First-principles data

Crystal & System & Method & Remark & log₁₀ of the barrier-crossing rate (s⁻¹ per free site) from the gas phase at 25 °C and 1 Torr & log₁₀ of the barrier-crossing rate (s⁻¹ per free site) from the gas phase at 250 °C and 1 Torr & log₁₀ of the barrier-crossing rate (s⁻¹ per free site) from the gas phase at 600 °C and 1 Torr & Decadic logarithm of the barrier-crossing rate constant in s⁻¹ from the adsorbed state at 25 °C & Decadic logarithm of the barrier-crossing rate constant in s⁻¹ from the adsorbed state at 250 °C \\
\hline
bare α-quartz SiO2(0001), closed by siloxane bridges & etch step (*O)SiF3 + Cl2(g) → *OCl + SiClF3(g) (Cl2 breaking the last Si-O back bond; once the site has reacted with 3 HF), 1.44 nm² cell & transition-state theory on r²SCAN+rVV10 & this method missed its lab check on barriers; a lower path may exist & -41.1 & -22.6 & -12.7 & -34.9 & -15.2 \\